DFT results

formula; symmetry; case; theory; formation energy in the +1 charge state with the Fermi level at the valence band maximum [eV]; formation energy in the 0 charge state with the Fermi level at the valence band maximum [eV]; formation energy in the -1 charge state with the Fermi level at the valence band maximum [eV]
Ag2GeTe2S; Cmc21; interstitial H, in the growth that favours it most; r²SCAN+rVV10 with HSE06 band edges; 1.16; 1.59; 1.69